Simulation summary

Cu4PtRh (P4/mmm), (101)-oriented surface, 10.5 Å thick film | PBEsol | workfunction 4.85 eV
Zn3Ni4Mn2 (C2/m), (001)-oriented surface, 14.7 Å thick film | HSE06 (remark: doubtful) | workfunction 4.00 eV